Calculated properties

[r2SCAN+rVV10] amorphous hafnium oxynitride (HfO1.195N0.537) (remark: a learned potential made the glass): density = 9.885 g/cm³, Young's modulus = 162 GPa, mean coordination of the cations = 6.06, mean bond length = 2.123 Å, formation energy = -3.06 eV/atom
[DFT (r2SCAN)] amorphous W0.21Te0.79O2.21 (remark: a learned potential made the glass): static dielectric constant = 27.7
[r2SCAN with HSE06's shift] amorphous S0.33Ge0.3Sb0.28Te0.09 (remark: a learned potential made the glass; this method failed a lab check: Tauc gap, between like materials): theoretical Tauc gap = 0.686 eV
[r2SCAN+rVV10] amorphous Te0.54Si0.31Sb0.15 (remark: a learned potential made the glass): density = 4.652 g/cm³, Young's modulus = 21.9 GPa, mean coordination = 2.81, mean bond length = 2.604 Å, formation energy = 0.0337 eV/atom
[DFT (r2SCAN)] amorphous silicon magnesium oxynitride (Si0.53Mg0.47O0.749N0.521) (remark: a learned potential made the glass): static dielectric constant = 8.77
[r2SCAN with HSE06's shift] amorphous Al0.7Hf0.23Nb0.07O1.68 (remark: a learned potential made the glass): theoretical Tauc gap = 4.56 eV, refractive index at 633 nm = 1.857
[r2SCAN with HSE06's shift] amorphous Zr0.36Hf0.26Nb0.23Al0.15O2.04 (remark: a learned potential made the glass): theoretical Tauc gap = 4.51 eV, refractive index at 633 nm = 2.123
[DFT (r2SCAN)] amorphous lanthanum hafnium oxynitride (La0.89Hf0.11O0.877N0.452) (remark: a learned potential made the glass): static dielectric constant = 26.7